First-principles data

Crystal & Space group & Method & Remark & Average DOS within approximately ±0.2 eV of the Fermi level [states/eV per atom] \\
\hline
AlAgF$_6$ & #148 & TM & doubtful: a missing or small moment may come from starting with too little spin, or none & 1.313 \\